Computed values

Zn3SeTe2 in No. 156, (0001) biaxial strain, ε∥ = +2%, ε⊥ = 0 | PBEsol | hole eff. mass (directional harmonic avg.) 0.213 m0 | strain energy 7.414 meV atom⁻¹ | average of the two in-plane principal stresses (tension taken as positive) 2.328 GPa
Ca2NF (calcium nitride fluoride) in No. 164 | PET-MAD-S 1.6+D3(BJ) (machine-learned potential) | formation energy -2.24 eV atom⁻¹
ordered Ge2.5Si0.5N4 in No. 166, under uniaxial strain of -1.2% in the [1-100] direction | rSCAN (remark: doubtful) | hole eff. mass (directional harmonic avg.) 0.775 m0
RbScTi2O6 in I-42m | PBEsol | me* 1.28 m0
BiTaK2O6 in No. 225 | PBE (remark: doubtful: the gap is so narrow that the bands may be inverted) | hole eff. mass (directional harmonic avg.) 1.482 m0
hcp palladium, under biaxial strain of -2% in the (10-10) plane | EAM (force field) | strain energy 9.773 meV atom⁻¹ | average of the two in-plane principal stresses (tension taken as positive) -5.318 GPa
Ge3C in No. 10 | PET-OMat-S (machine-learned potential) | mean atomic volume 18.1 Å³ per atom
AlGaAsSb in No. 25 | PBE (remark: without LO-TO splitting) | top zone-centre optical mode 337 cm-1